r2SCAN meta-GGA run on Ba1 O8 Si2 Te1 (No. 12) finished: band gap Eg neglecting spin-orbit coupling (r2SCAN) = 3.38 eV
r2SCAN meta-GGA run on Ni1 Pt1 Sn2 (No. 164) finished: elastic modulus c11 = 180 GPa, elastic modulus c12 = 115 GPa, elastic modulus c13 = 91.2 GPa, elastic modulus c33 = 254 GPa, elastic modulus c44 = 76.4 GPa, elastic modulus c14 = 8.1 GPa